Calculated properties

Q: What does r2SCAN+rVV10 give for a neutral arsenic monovacancy (site 2 of 2) in YScAs2O8 (#119) (calculated in a cell of 36 atoms)?
A: The total spin moment per cell is 1 μB and the maximum spin magnetic moment on a single atom is 0.230 μB.

Q: What does DFT (PBEsol) give for a neutral nitrogen monovacancy (site 4 of 8) in ordered Sc0.25In0.125Al0.625N (#6) (calculated in a cell of 32 atoms) (remark: doubtful)?
A: The total spin moment per cell is 0.500 μB and the maximum spin magnetic moment on a single atom is 0.062 μB.

Q: What does DFT (r2SCAN) give for a neutral H interstitial in BaIrSbO6 (P312) (27-atom cell)?
A: The total spin moment per cell is 5 μB and the maximum spin magnetic moment on a single atom is 0.929 μB.

Task: estimate the PBEsol+SOC result for an iridium-for-bismuth substitution in MgBi2O6 (#136) (1 out of 8) (remark: doubtful: the moment doesn't fit the electron count, so bands are partly filled on this k-mesh).
Answer: total spin moment per cell 1.317 μB, maximum spin magnetic moment on a single atom 0.615 μB and maximum on-site orbital magnetic moment (absolute value) 0.013 μB

Task: estimate the DFT (PBEsol) result for Cd substituting for In (site 2 of 2) in KScIn2Br6 (R3) (1 in 6) (remark: doubtful: the moment doesn't fit the electron count, so bands are partly filled on this k-mesh).
Answer: total spin moment per cell 0.778 μB and maximum spin magnetic moment on a single atom 0.205 μB

Task: estimate the GAM result for a neutral Fr vacancy in FrAgS (Cmcm) (24-atom cell) (remark: doubtful: the moment doesn't fit the electron count, so bands are partly filled on this k-mesh).
Answer: total spin moment per cell 0.777 μB and maximum spin magnetic moment on a single atom 0.067 μB

Q: What does r2SCAN+D3(BJ) give for Pb substituting for Ti in Ti2Cl3I3 (Amm2) (1 in 8) (remark: doubtful: the cells may differ in a second way, such as a distortion that only some of them made, so their differences needn't come from the stated change)?
A: The total spin moment per cell is 6 μB and the maximum spin magnetic moment on a single atom is 1.014 μB.

Task: estimate the DFT (PBEsol) result for a mercury-for-aluminum substitution (site 2 of 3) in ScIn2Al3N6 (#8) (1 out of 9) (remark: doubtful: the moment doesn't fit the electron count, so bands are partly filled on this k-mesh).
Answer: total spin moment per cell 0.889 μB and maximum spin magnetic moment on a single atom 0.170 μB

Q: What does mTASK give for a rhenium-for-germanium substitution in half-Heusler TiPtGe (#216) (1 out of 8)?
A: The total spin moment per cell is 1 μB and the maximum spin magnetic moment on a single atom is 0.821 μB.

Task: estimate the DFT (r2SCAN) result for a tungsten-for-copper substitution in chalcopyrite CuBSe2 (1 out of 8).
Answer: total spin moment per cell 0.998 μB and maximum spin magnetic moment on a single atom 0.496 μB

Q: What does DFT (r2SCAN) give for a neutral iodine monovacancy (site 1 of 2) in β-BiI (#12) (calculated in a cell of 24 atoms)?
A: The total spin moment per cell is 1 μB and the maximum spin magnetic moment on a single atom is 0.152 μB.

Q: What does hybrid DFT (HSE06) give for a bismuth-for-tin substitution in Sr2SnO4 (#138) (1 out of 4) (remark: doubtful)?
A: The total spin moment per cell is 0.500 μB and the maximum spin magnetic moment on a single atom is 0.107 μB.

Q: What does DFT (PBEsol) give for a neutral aluminum monovacancy (10-fold site) in LaFe4Al8 (#139) (calculated in a cell of 26 atoms) (remark: doubtful)?
A: The total spin moment per cell is 11.66 μB.

Q: What does r2SCAN-L give for a gold-for-magnesium substitution in ordered Mg0.25Zn0.75S (#121) (1 out of 4) (remark: doubtful)?
A: The total spin moment per cell is 0.333 μB and the maximum spin magnetic moment on a single atom is 0.083 μB.

Q: What does DFT (LDA) give for a lanthanum-for-tantalum substitution in M-YTaO4 (#15) (1 out of 8)?
A: The total spin moment per cell is 2 μB and the maximum spin magnetic moment on a single atom is 0.412 μB.

Task: estimate the DFT (r2SCAN) result for a sulfur-for-chlorine substitution in Cs2OsO2Cl4 (#139) (25% S substitution).
Answer: total spin moment per cell 1 μB and maximum spin magnetic moment on a single atom 0.400 μB

Task: estimate the DFT (PBEsol) result for a sodium-for-magnesium substitution in Mg2ZrO4 (#141) (1 out of 8).
Answer: total spin moment per cell 0.998 μB and maximum spin magnetic moment on a single atom 0.121 μB

Q: What does mBEEF give for a bromine-for-sulfur substitution (5-fold site) in Mn2SnS4 (#65) (1 out of 16) (remark: doubtful)?
A: The total spin moment per cell is 0.000 μB and the maximum spin magnetic moment on a single atom is 4.398 μB.

Q: What does DFT (r2SCAN) give for a gallium-for-niobium substitution in monoclinic InNbO4 (1 out of 4)?
A: The total spin moment per cell is 2 μB and the maximum spin magnetic moment on a single atom is 0.765 μB.

Task: estimate the DFT (LDA) result for a neutral arsenic monovacancy (site 1 of 4) in Ga7P3As4 (#44) (calculated in a cell of 28 atoms) (remark: doubtful).
Answer: total spin moment per cell 0.000 μB and maximum spin magnetic moment on a single atom 0.000 μB

Task: estimate the DFT (PBEsol) result for Si substituting for Zn in LiNbO3-type ZnTiO3 (R3c) (1 in 8) (remark: doubtful: two programs disagree under PBEsol).
Answer: total spin moment per cell 2 μB and maximum spin magnetic moment on a single atom 0.328 μB

Task: estimate the r2SCAN+D4 result for a sodium-for-indium substitution in InN (#216) (1 out of 16).
Answer: total spin moment per cell 2.002 μB and maximum spin magnetic moment on a single atom 0.341 μB

Q: What does r2SCAN+D3(BJ)-ATM give for a neutral copper monovacancy in KCuH2 (#12) (calculated in a cell of 32 atoms) (remark: doubtful)?
A: The total spin moment per cell is 0.332 μB and the maximum spin magnetic moment on a single atom is 0.070 μB.

Task: estimate the LMBJ result for a ruthenium-for-tin substitution in 2H-SnS2 (#164) (1 out of 9).
Answer: total spin moment per cell 2 μB and maximum spin magnetic moment on a single atom 1.320 μB